With PET-MAD-S 1.6 (machine-learned potential), we obtain for Ga$_{5}$NP$_{4}$ [Imm2, No. 44] a formation energy of -0.4 eV per atom.